First-principles data

formula & symmetry & system & method & remark & result \\
\hline
W & Im-3m & Zn on W's site at the 1/2⟨111⟩ 71° mixed dislocation, Burgers vector 1/2⟨111⟩, line along ⟨111⟩, glide plane (110), one defect per 8.2 Å of line & DFT-PBEsol & the same calculation in r2SCAN missed its lab check & defect–dislocation binding energy, positive for attraction 0.94 eV \\
O_i point defect near the interface of a-HfO$_2$ on a-In$_3$GaZn$_2$O$_8$ & - & in a-In$_3$GaZn$_2$O$_8$ 4.3 Å from interface 2, nearest neighbours 1 In + 2 O when q = +2, 3 In + 1 Zn when q = -2 & DFT-HSE06 & one site in one model; the glass itself may hold the carrier; not converged with the cell's size; its depth differs with its charge; this method missed its lab check & +2/0 trap level above the valence band edge of amorphous In$_3$GaZn$_2$O$_8$ 0.71 eV; E$_{CBM}$(a-In$_3$GaZn$_2$O$_8$) − ε(+2/0) 1.55 eV; +2/0 trap level above the valence band edge of amorphous HfO$_2$ 0.84 eV; E$_{CBM}$(a-HfO$_2$) − ε(+2/0) 4.71 eV \\